## amorphous InGaZnO4 of low density (5.53 g/cm³), O atom (bonded to 1 In, 1 Ga and 1 Zn at 1.84 to 2.06 Å), defect-free, quenched sample 5
LAK on r²SCAN geometries results
remark: such values missed their lab check; a learned potential made the glass
C_Q(¹⁷O): 4.65 MHz